Crystal & System & Functional & Remark & Result \\
\hline
amorphous InGaZnO4 of low density (4.75 g/cm³) & O atom (bonded to 3 In and 1 Ga; to 2 In, 1 Ga and 1 Zn without the defect; 3.57 Å from the defect) at an O vacancy (charge 0; the missing O was bonded to 2 In and 1 Zn; nearest metals In at 1.8 Å, Zn at 2.2 Å, In at 2.5 Å, Ga at 3.3 Å and In at 3.6 Å) & HSE06 on r2SCAN geometries & such values missed their lab check; a learned potential made the glass; includes a lasting rearrangement of the glass & ¹⁷O QCC (C_Q) 2.52 MHz \\
amorphous In-Ga-Zn oxide (In:Ga:Zn = 2:1:1) & O atom (bonded to 2 Ga and 1 Zn at 1.84 to 1.97 Å), defect-free, quenched sample 1 & r²SCAN & such values missed their lab check; a learned potential made the glass & ¹⁷O QCC (C_Q) 3.79 MHz; EFG asymmetry parameter η 0.86 \\
a-In–Ga–Zn–O with cation ratio In:Ga:Zn = 5:1:6 & O atom (bonded to 1 In and 3 Zn; 3.40 Å from the defect) at an O vacancy holding one H (charge -1; as H on metal; the missing O was bonded to 1 In, 1 Ga and 2 Zn; nearest metals Zn at 1.9 Å, Ga at 1.9 Å, In at 2.2 Å, Zn at 2.3 Å and Zn at 3.4 Å) & LAK on r2SCAN geometries & such values missed their lab check; a learned potential made the glass; it may ionize in a larger cell; metals trap two of the electrons, and in HSE06 such forms are almost never as stable as charge +1 & ¹⁷O QCC (C_Q) -4.87 MHz \\
a-In–Ga–Zn–O with cation ratio In:Ga:Zn = 1:1:2 & O atom (bonded to 2 In and 2 Zn; 3.91 Å from the defect) at an O vacancy holding two H (charge 0; as two H on metals; the missing O was bonded to 1 In, 1 Ga and 2 Zn; nearest metals In at 1.9 Å, Zn at 2.4 Å, Zn at 2.4 Å, Ga at 2.7 Å and Zn at 3.4 Å) & r²SCAN & such values missed their lab check; a learned potential made the glass; includes a lasting rearrangement of the glass & ¹⁷O QCC (C_Q) -2.95 MHz; EFG asymmetry parameter η 0.82 \\
amorphous In-Ga-Zn oxide (In:Ga:Zn = 1:2:1) & O atom (bonded to 1 In and 2 Ga; 2.97 Å from the defect) at an O vacancy (charge 0; the missing O was bonded to 1 In and 2 Ga; nearest metals Ga at 1.4 Å, In at 1.7 Å, Ga at 2.9 Å, Zn at 3.3 Å and Ga at 3.4 Å) & LAK on r2SCAN geometries & such values missed their lab check; a learned potential made the glass & ¹⁷O QCC (C_Q) 5.06 MHz \\